First-principles data

At the transition-state theory on optB88-vdW//r2SCAN+rVV10 level, the reaction [C2H5O]* + Ru(tmm)(CO)3 → [C2H5O]Ru(tmm)(CO)2* + CO (Ru(tmm)(CO)3 = tricarbonyl(trimethylenemethane)ruthenium) at a full inhibitor layer of ethanol (bound by EtOH + OH* → C2H5O* + H2O; 5.6 per nm²), less one molecule per cell, on Cu2O(100) with a bridging OH density of 5.6 nm⁻², as a model of the native oxide on Cu (1.43 nm² surface unit cell, gas-phase pressure of 10 Pa) (remark: not checked against measurements; a higher saddle may lie on the way; a surface atom is drawn up, over an unknown barrier; an unconfirmed saddle; with estimated vibrations) shows a log10 of the rate constant of the reaction from the adsorbed state in s⁻¹ (250 °C) of -15.9.
According to transition-state theory on HSE06-D3(BJ)//r2SCAN+rVV10, the reaction O-H* + Ru(EtCp)2 → O-Ru(EtCp)* + EtCpH (Ru(EtCp)2 = bis(ethylcyclopentadienyl)ruthenium) on native oxide of Co metal (wurtzite CoO(0001) model, 5.7 bridging OH groups per nm²) (1.40 nm² surface unit cell, gas-phase pressure of 10 Pa) (remark: r2SCAN+rVV10 missed its lab check on sticking probabilities) has a log10 of the rate constant of the reaction from the adsorbed state in s⁻¹ (250 °C) of -6.8.